First-principles data

With DFT (r2SCAN), we obtain for GeSe2 [I-42d, No. 122] a volume of 28.2 A^3/atom.